Calculated properties

Sn2GeSi (10-10) (P-3m1, trigonal), H-capped slab of thickness 14.6 Å by LDA → D(E) averaged from about 0.2 eV below to about 0.2 eV above E_F 0.054 states/eV per atom
Mg4RhNi (P4/mmm), neutral Rh vacancy, 24-atom cell, from the pure elements by HSE06 (remark: doubtful: it includes the strain energy of another functional's geometry) → energy of formation 1.94 eV
AgP2F12 (P-1, triclinic) by r²SCAN+D3(BJ) (remark: doubtful: the average over energy may be far from the value at the Fermi level itself, and can even change the other way) → D(E) averaged from about 0.4 eV below to about 0.4 eV above E_F 0.197 states/eV per atom
BaV2F6 (P-31m), (11-20) surface, 8.3 Å film by HSE06 (remark: not the ground state) → mean NN distance 2.098 Å, film thickness (nucleus to nucleus) 7.268 Å, shortest interatomic distance 1.994 Å
IrCo2Pt (P4/nmm, tetragonal), Cu incorporated on the Pt sublattice (Cu_Pt), 1/8 substitution by PBEsol → substitution energy 0.15 eV
ZrTiGe2O8 (Cmm2), (010) surface, 9.8 Å film by HISS → calculated direct band gap 3.707 eV
TlCdBr3 (001) (Pnma, orthorhombic), 15.2 Å thick film by PBEsol → VBM depth below vacuum 6.08 eV
TaW4Ir5 (110) (P4/mmm, tetragonal), 5.9 Å thick film by optB88-vdW → calculated band gap 0.00 eV